Computed values

a-InGaZnO4 model prepared by cooling at 3 K/ps, O atom (bonded to 2 In and 2 Zn; 2.51 Å from the defect) at an O vacancy (charge 0; the missing O was bonded to 2 In and 1 Zn; nearest metals In at 1.8 Å, In at 1.9 Å, Zn at 2.0 Å, Ga at 3.0 Å and Zn at 3.4 Å) by HSE06 on r2SCAN geometries (remark: such values missed their lab check; a learned potential made the glass) → ¹⁷O QCC (C_Q) -4.79 MHz